Compound, Space group, System, Method, Remark, E_surf [J/m²]
intermetallic MnIr₃, "P6̄m2, No. 187", "(112̄0) face, 8.0 Å slab", GGA-PBEsol, doubtful, 3.38